Relaxed structures from a DFT study of Ni on Ga's site at the P core of the perfect 60° dislocation in GaP (F-43m)

They can include metastable forms and reference structures, such as a clean host or a free molecule. Learned potentials proposed many of the starting structures, and made any amorphous part.

The defect in the dipole's cell (Ga287NiP288, charge +2, net moment 1 μB), relaxed in r2SCAN:
576
Lattice="18.2202 -18.9769 -0.8794 21.7806 18.9769 0.4988 0 0 15.4207" pbc="T T T"
P 23.838 -0.411 -0.206
P 22.105 -3.557 0.017
Ga 17.59 -2.758 -0.003
Ga 24.326 -2.752 0.021
P 10.445 -0.589 -0.002
Ga 22.273 -5.925 0.136
P 15.427 -3.591 0.071
P 19.865 -16.201 0.185
Ga 15.507 -15.411 0.237
Ga 22.145 -15.399 0.19
P 22.298 -13.029 0.22
Ga 24.567 -12.264 0.247
Ga 17.861 -12.24 0.239
P 17.897 -9.878 0.241
P 24.618 -9.869 0.223
Ga 20.113 -9.08 0.206
P 20.054 -6.713 0.15
P 26.875 -6.635 0.204
Ga 15.612 -5.947 0.198
P 29.166 -3.283 0.186
P 15.649 -13.052 0.292
Ga 13.511 -9.119 0.339
Ga 26.871 -9.055 0.27
P 13.445 -6.786 0.332
Ga 29.132 -5.744 0.266
Ga 11.029 -2.898 0.34
P 11.313 -9.886 0.461
Ga 9.018 -6.013 0.524
P 8.864 -3.67 0.493
Ga 31.633 -2.626 0.47
P 38.931 -0.41 0.626
P 6.856 -6.807 0.684
P 32.264 -0.306 0.698
Ga 34.576 0.433 0.658
Ga 5.129 -2.763 0.764
P 35.066 2.768 0.795
P 5.843 -0.452 0.926
Ga 33.11 6.774 0.91
Ga 1.215 0.425 1.001
Ga 30.904 3.807 0.957
P 30.89 6.102 1.012
Ga 8.371 0.359 1.134
P 8.573 2.712 1.113
P 28.748 2.997 1.114
Ga 28.661 9.856 1.113
P 10.897 5.847 1.249
Ga 26.493 6.795 1.192
P 26.454 9.121 1.208
Ga 10.953 3.434 1.299
P 24.33 5.947 1.309
Ga 13.146 6.706 1.312
P 13.141 9.118 1.251
P 19.878 9.091 1.334
Ga 15.399 9.901 1.315
Ga 22.096 9.892 1.303
P 15.461 12.289 1.315
P 22.164 12.257 1.326
Ga 24.383 13.069 1.279
P 24.639 15.428 1.328
Ga 24.458 3.598 1.372
P 17.696 5.932 1.377
Ga 19.916 6.725 1.366
Ga 17.736 13.051 1.351
P 17.944 15.418 1.407
Ga 20.236 16.224 1.409
P 15.625 2.755 1.451
P 22.306 2.754 1.467
Ga 17.846 3.564 1.466
P 13.843 -0.467 1.6
Ga 16.014 0.402 1.637
P 20.509 -0.414 1.704
P 27.153 -0.335 1.721
Ga 22.684 0.409 1.682
P 18.73 -3.562 1.942
Ga 20.926 -2.762 1.913
P 25.565 -3.503 1.991
Ga 14.285 -2.802 1.963
Ga 27.825 -2.649 2.043
Ga 29.073 0.866 1.969
P 16.549 -16.224 2.149
Ga 18.791 -15.396 2.117
Ga 21.189 -12.235 2.146
P 21.236 -9.864 2.136
Ga 23.476 -9.078 2.14
P 16.725 -6.729 2.125
P 23.438 -6.697 2.079
Ga 18.919 -5.924 2.067
Ga 25.677 -5.886 2.108
P 18.951 -13.032 2.159
Ga 14.593 -12.236 2.23
P 27.996 -9.888 2.22
Ga 16.798 -9.086 2.171
P 30.269 -6.597 2.224
P 12.174 -3.706 2.213
P 14.604 -9.894 2.252
Ga 12.336 -6.033 2.261
Ga 10.195 -9.119 2.386
P 10.145 -6.791 2.413
Ga 32.563 -5.871 2.357
P 32.729 -3.486 2.404
Ga 35.082 -2.741 2.459
Ga 5.828 -5.975 2.634
Ga 8.117 -2.955 2.628
P 35.596 -0.406 2.572
Ga 37.886 0.409 2.558
P 5.921 -3.63 2.744
Ga 31.372 0.691 2.666
Ga 34.101 3.649 2.74
P 34.17 5.979 2.814
P 2.335 -0.399 2.877
Ga 4.681 0.389 2.857
P 31.901 2.964 2.853
P 5.051 2.75 2.972
Ga 7.376 3.497 3.043
Ga 29.8 6.826 2.963
P 29.764 9.135 3.018
P 8.809 -0.717 3.124
Ga 27.647 3.754 3.063
P 7.474 5.891 3.058
P 27.604 6.065 3.102
Ga 9.75 6.668 3.155
Ga 23.226 6.738 3.241
P 23.181 9.092 3.225
Ga 12.011 9.95 3.159
Ga 25.373 9.904 3.152
P 25.405 12.248 3.2
P 12.18 2.653 3.259
P 25.565 2.804 3.306
Ga 14.422 3.53 3.344
P 14.309 5.915 3.26
P 21.034 5.927 3.298
Ga 16.55 6.719 3.293
P 16.525 9.099 3.25
Ga 18.767 9.883 3.262
P 18.838 12.254 3.273
Ga 21.082 13.054 3.261
P 21.318 15.416 3.311
Ga 23.584 16.246 3.271
Ga 12.649 0.299 3.445
P 18.995 2.759 3.416
Ga 21.185 3.567 3.381
P 17.173 -0.41 3.607
Ga 19.356 0.405 3.596
Ga 25.971 0.48 3.603
P 23.835 -0.409 3.652
Ga 17.584 -2.757 3.841
P 15.42 -3.589 3.909
P 22.102 -3.556 3.87
Ga 24.323 -2.751 3.875
P 19.873 -16.206 4.027
Ga 22.156 -15.415 4.025
P 20.051 -6.712 4.004
Ga 15.609 -5.943 4.046
Ga 22.271 -5.925 3.99
P 29.167 -3.283 4.042
Ga 15.509 -15.413 4.088
P 15.65 -13.054 4.143
P 22.302 -13.039 4.066
Ga 24.567 -12.263 4.098
Ga 17.862 -12.241 4.093
P 17.896 -9.878 4.095
P 24.617 -9.868 4.078
Ga 20.112 -9.079 4.06
Ga 26.87 -9.054 4.128
P 26.875 -6.635 4.061
Ga 29.132 -5.743 4.122
Ga 13.51 -9.119 4.187
P 13.443 -6.786 4.175
Ga 11.195 -2.972 4.213
P 10.715 -0.705 4.175
P 11.306 -9.871 4.292
Ga 31.637 -2.626 4.326
Ga 9.088 -6.14 4.41
P 6.873 -6.793 4.53
P 9.094 -3.85 4.502
P 38.95 -0.413 4.46
Ga 34.578 0.432 4.51
P 32.265 -0.307 4.552
P 35.067 2.768 4.647
Ga 4.978 -2.74 4.694
Ga 1.246 0.42 4.811
Ga 30.906 3.806 4.811
Ga 33.108 6.784 4.752
P 5.552 -0.421 4.879
P 30.892 6.102 4.866
Ga 7.865 0.357 4.96
P 8.496 2.667 4.987
P 28.749 2.996 4.968
Ga 26.492 6.797 5.047
Ga 28.657 9.868 4.965
Ga 10.913 3.36 5.139
P 10.881 5.803 5.099
P 13.134 9.105 5.106
P 26.454 9.123 5.062
Ga 24.358 13.065 5.142
Ga 24.456 3.598 5.228
P 17.693 5.928 5.233
P 24.33 5.948 5.165
Ga 13.129 6.686 5.163
Ga 19.912 6.721 5.221
P 19.873 9.087 5.19
Ga 15.393 9.894 5.169
Ga 22.088 9.888 5.159
P 15.459 12.284 5.169
P 22.146 12.25 5.185
Ga 17.734 13.048 5.203
P 24.541 15.425 5.218
Ga 20.243 16.223 5.248
P 15.62 2.746 5.306
P 22.304 2.754 5.323
Ga 17.838 3.56 5.321
P 17.948 15.416 5.255
P 13.861 -0.485 5.452
Ga 16.015 0.393 5.502
Ga 22.678 0.408 5.541
P 20.501 -0.413 5.566
P 27.153 -0.335 5.576
P 18.727 -3.561 5.793
P 25.562 -3.504 5.846
Ga 14.341 -2.801 5.842
Ga 20.922 -2.762 5.766
Ga 29.074 0.864 5.825
P 23.435 -6.699 5.935
Ga 18.916 -5.923 5.921
Ga 27.824 -2.65 5.898
P 16.552 -16.226 6.001
Ga 18.796 -15.404 5.965
P 18.951 -13.038 6.012
Ga 21.19 -12.242 5.996
P 21.234 -9.869 5.989
Ga 16.796 -9.084 6.024
Ga 23.474 -9.081 5.996
P 16.722 -6.727 5.977
Ga 25.674 -5.886 5.963
Ga 14.595 -12.241 6.081
P 14.604 -9.901 6.099
P 27.995 -9.901 6.074
P 30.268 -6.602 6.079
Ga 12.365 -6.062 6.135
P 12.266 -3.745 6.108
Ga 32.563 -5.874 6.212
Ga 10.217 -9.173 6.259
P 10.192 -6.867 6.304
P 32.735 -3.488 6.259
Ga 35.093 -2.743 6.313
P 35.605 -0.407 6.421
Ga 37.899 0.406 6.4
Ga 5.834 -5.98 6.479
Ga 8.139 -2.97 6.473
Ga 31.374 0.689 6.52
P 5.937 -3.638 6.581
Ga 34.101 3.653 6.591
P 31.903 2.962 6.706
P 34.168 5.985 6.661
P 2.217 -0.395 6.768
Ga 4.489 0.429 6.785
P 5.01 2.763 6.846
Ga 29.797 6.823 6.815
P 8.789 -0.714 6.858
Ga 7.348 3.51 6.896
Ga 27.647 3.75 6.917
P 7.46 5.896 6.919
P 29.766 9.132 6.866
P 27.603 6.061 6.956
Ga 9.745 6.648 7.003
Ga 12.007 9.942 7.013
Ga 25.371 9.903 7.005
P 25.407 12.246 7.05
P 12.164 2.626 7.106
P 14.299 5.901 7.112
Ga 16.541 6.709 7.147
Ga 23.223 6.736 7.096
P 16.516 9.09 7.105
P 23.178 9.09 7.079
Ga 18.758 9.876 7.117
P 18.824 12.246 7.13
Ga 21.063 13.046 7.12
P 25.565 2.801 7.16
Ga 14.404 3.516 7.191
Ga 21.18 3.564 7.237
P 21.031 5.925 7.153
P 21.268 15.41 7.182
Ga 23.508 16.244 7.156
Ga 12.611 0.268 7.273
P 18.989 2.756 7.272
P 17.16 -0.415 7.48
P 23.833 -0.411 7.507
Ga 19.345 0.404 7.462
Ga 25.97 0.478 7.457
P 22.097 -3.557 7.726
Ga 17.608 -2.757 7.71
Ga 24.32 -2.753 7.73
Ga 22.268 -5.926 7.846
P 15.456 -3.591 7.788
P 19.855 -16.204 7.894
Ga 15.511 -15.412 7.943
Ga 22.133 -15.401 7.895
P 22.293 -13.031 7.93
Ga 17.861 -12.243 7.947
P 24.615 -9.871 7.937
Ga 20.109 -9.082 7.914
P 20.046 -6.713 7.859
P 26.874 -6.639 7.914
Ga 15.622 -5.946 7.912
P 29.168 -3.285 7.895
P 15.647 -13.051 8.001
Ga 24.561 -12.265 7.96
P 17.892 -9.877 7.95
Ga 13.524 -9.148 8.047
Ga 26.869 -9.06 7.98
P 13.471 -6.824 8.036
Ga 29.131 -5.746 7.976
Ga 11.189 -2.966 8.034
P 10.664 -0.697 8.028
P 11.321 -9.903 8.166
Ga 31.638 -2.627 8.179
Ga 9.093 -6.169 8.257
P 9.103 -3.88 8.339
P 38.909 -0.413 8.335
P 6.873 -6.807 8.377
P 32.271 -0.307 8.405
Ga 34.586 0.434 8.363
Ga 4.969 -2.755 8.521
P 35.068 2.772 8.501
Ga 33.114 6.761 8.616
P 5.499 -0.43 8.717
Ga 7.808 0.331 8.68
Ga 1.179 0.428 8.704
Ga 30.905 3.802 8.663
P 30.892 6.096 8.717
P 8.469 2.639 8.826
P 28.749 2.993 8.821
Ga 28.657 9.856 8.814
Ga 26.491 6.792 8.9
P 26.452 9.117 8.914
Ga 10.885 3.331 8.975
P 10.873 5.782 8.954
P 24.329 5.944 9.019
Ga 13.121 6.673 9.015
P 13.129 9.095 8.961
P 19.867 9.081 9.044
Ga 15.388 9.887 9.025
Ga 22.083 9.883 9.013
P 22.14 12.245 9.037
P 15.454 12.279 9.026
Ga 24.353 13.057 8.99
Ga 24.456 3.595 9.082
P 17.685 5.918 9.087
Ga 19.905 6.715 9.076
Ga 17.728 13.044 9.063
P 17.94 15.412 9.123
P 24.533 15.417 9.067
Ga 20.232 16.219 9.13
P 15.603 2.734 9.159
P 22.304 2.752 9.177
Ga 17.827 3.549 9.175
P 13.788 -0.497 9.351
P 20.503 -0.416 9.423
P 27.154 -0.337 9.429
Ga 15.971 0.379 9.369
Ga 22.679 0.407 9.397
Ga 20.927 -2.764 9.63
P 18.733 -3.562 9.665
P 25.563 -3.505 9.7
Ga 14.351 -2.802 9.706
Ga 29.077 0.861 9.672
Ga 18.788 -15.398 9.831
P 21.233 -9.865 9.846
P 16.724 -6.728 9.846
P 23.435 -6.699 9.789
Ga 18.919 -5.924 9.783
Ga 25.675 -5.888 9.816
Ga 27.824 -2.651 9.751
P 16.546 -16.223 9.862
P 18.948 -13.034 9.871
Ga 14.594 -12.238 9.947
Ga 21.186 -12.237 9.858
P 27.992 -9.907 9.927
Ga 16.796 -9.085 9.886
Ga 23.473 -9.08 9.852
P 30.266 -6.605 9.934
P 12.286 -3.787 9.904
P 14.602 -9.896 9.977
Ga 12.371 -6.101 9.974
Ga 10.215 -9.185 10.119
Ga 32.559 -5.875 10.068
P 32.727 -3.489 10.116
P 10.188 -6.877 10.162
Ga 35.08 -2.742 10.174
Ga 5.822 -6.011 10.324
Ga 8.104 -3.036 10.272
P 35.594 -0.406 10.286
Ga 37.883 0.41 10.278
P 5.908 -3.672 10.414
Ga 31.375 0.689 10.373
Ga 34.103 3.648 10.451
P 34.17 5.978 10.529
P 8.608 -0.741 10.624
P 2.21 -0.396 10.63
Ga 4.476 0.418 10.64
P 31.902 2.963 10.563
P 4.999 2.752 10.704
Ga 7.336 3.478 10.747
Ga 29.798 6.812 10.667
P 29.764 9.119 10.716
Ga 27.647 3.746 10.771
P 7.458 5.873 10.776
P 27.602 6.056 10.81
Ga 9.738 6.641 10.852
Ga 23.221 6.73 10.95
P 23.173 9.084 10.932
Ga 12.005 9.938 10.866
Ga 25.366 9.891 10.857
P 25.395 12.232 10.899
P 12.136 2.623 10.981
P 25.564 2.799 11.015
P 14.291 5.893 10.968
P 21.028 5.921 11.006
Ga 16.538 6.703 11.002
P 16.515 9.085 10.961
Ga 18.758 9.874 10.973
P 18.828 12.245 10.987
Ga 21.07 13.046 10.978
Ga 23.558 16.234 11.034
P 18.989 2.753 11.123
Ga 14.403 3.507 11.051
Ga 21.181 3.561 11.09
P 21.299 15.408 11.051
Ga 12.636 0.307 11.242
P 17.153 -0.416 11.333
Ga 19.343 0.401 11.314
Ga 25.973 0.477 11.311
P 23.838 -0.412 11.36
P 22.105 -3.558 11.584
Ga 17.597 -2.757 11.576
Ga 24.326 -2.753 11.586
P 20.053 -6.713 11.717
Ga 22.272 -5.926 11.702
P 15.435 -3.586 11.661
P 10.538 -0.873 11.683
P 19.859 -16.201 11.754
Ga 15.507 -15.412 11.804
Ga 22.138 -15.405 11.759
P 22.296 -13.034 11.787
Ga 24.564 -12.268 11.813
Ga 17.861 -12.241 11.806
P 17.896 -9.878 11.808
P 24.616 -9.873 11.79
Ga 20.112 -9.08 11.772
Ga 26.869 -9.059 11.833
P 26.874 -6.638 11.768
Ga 15.611 -5.944 11.774
Ga 29.131 -5.746 11.83
P 29.165 -3.285 11.751
Ga 11.145 -3.161 11.808
P 15.648 -13.053 11.86
Ga 13.51 -9.117 11.92
P 13.443 -6.781 11.925
P 11.312 -9.887 12.038
Ga 31.633 -2.626 12.036
Ga 9.054 -6.196 12.108
P 6.849 -6.846 12.222
P 9.003 -3.91 12.192
P 38.925 -0.411 12.198
Ga 34.576 0.433 12.225
P 32.263 -0.306 12.263
Ga 5.091 -2.799 12.422
P 35.066 2.768 12.361
Ga 7.716 0.31 12.546
Ga 30.906 3.806 12.521
Ga 33.112 6.772 12.479
P 5.475 -0.445 12.577
Ga 1.208 0.429 12.581
P 30.891 6.102 12.576
P 8.459 2.606 12.693
P 28.749 2.996 12.678
Ga 28.649 9.825 12.664
P 10.869 5.795 12.812
Ga 26.487 6.781 12.755
P 13.13 9.098 12.815
P 26.443 9.103 12.767
Ga 24.367 13.056 12.848
Ga 10.893 3.358 12.859
Ga 24.455 3.592 12.937
P 17.691 5.924 12.942
P 24.325 5.939 12.874
Ga 13.126 6.677 12.874
Ga 19.911 6.718 12.93
P 19.873 9.085 12.9
Ga 15.391 9.889 12.88
Ga 22.09 9.885 12.869
P 22.151 12.249 12.894
P 15.456 12.281 12.88
Ga 17.731 13.046 12.918
P 15.616 2.745 13.014
P 22.303 2.75 13.031
Ga 17.84 3.556 13.028
P 17.94 15.415 12.975
P 24.609 15.411 12.952
Ga 20.232 16.222 12.982
P 13.787 -0.473 13.231
Ga 15.984 0.393 13.22
Ga 22.683 0.406 13.248
P 20.508 -0.417 13.271
P 27.154 -0.336 13.285
P 18.736 -3.564 13.517
Ga 20.929 -2.764 13.483
Ga 29.074 0.865 13.534
P 23.438 -6.699 13.645
Ga 18.921 -5.926 13.636
P 25.565 -3.505 13.556
Ga 14.293 -2.803 13.562
Ga 27.825 -2.65 13.608
P 9.373 -1.045 13.6
P 16.548 -16.223 13.719
Ga 18.79 -15.397 13.689
P 18.95 -13.033 13.727
Ga 21.188 -12.236 13.713
P 21.236 -9.865 13.702
Ga 16.798 -9.087 13.74
Ga 23.476 -9.08 13.706
P 16.727 -6.73 13.696
Ga 25.677 -5.887 13.672
Ga 14.593 -12.238 13.799
P 14.605 -9.897 13.826
P 27.994 -9.895 13.782
P 30.267 -6.6 13.788
P 12.174 -3.673 13.831
Ga 12.322 -6.018 13.862
Ga 32.562 -5.872 13.923
Ga 10.203 -9.146 13.986
P 10.151 -6.83 14.038
P 32.728 -3.487 13.97
Ni 8.18 -2.908 13.961
Ga 35.082 -2.741 14.027
P 35.595 -0.406 14.141
Ga 37.885 0.41 14.132
Ga 5.84 -6.03 14.181
Ga 31.371 0.691 14.232
P 6.176 -3.72 14.282
Ga 34.1 3.649 14.308
P 31.9 2.965 14.419
P 34.169 5.978 14.385
P 2.268 -0.395 14.5
Ga 29.798 6.823 14.528
Ga 4.572 0.408 14.555
P 5.017 2.756 14.566
Ga 7.349 3.487 14.604
Ga 27.647 3.751 14.628
P 7.467 5.88 14.63
P 29.761 9.133 14.58
P 27.603 6.062 14.667
Ga 9.744 6.659 14.714
Ga 12.009 9.945 14.722
Ga 25.375 9.891 14.714
P 12.183 2.691 14.838
P 14.31 5.921 14.825
Ga 23.225 6.733 14.806
P 16.524 9.099 14.816
P 23.18 9.088 14.788
Ga 18.767 9.882 14.828
P 25.408 12.234 14.756
P 18.836 12.253 14.841
Ga 21.078 13.051 14.832
P 25.565 2.802 14.871
Ga 14.438 3.544 14.907
Ga 21.185 3.565 14.945
P 21.032 5.925 14.862
Ga 16.553 6.721 14.857
P 21.3 15.414 14.894
Ga 23.553 16.242 14.874
P 18.994 2.757 14.98
Ga 12.623 0.368 15.097
P 17.171 -0.413 15.173
Ga 19.356 0.405 15.16
Ga 25.973 0.479 15.167
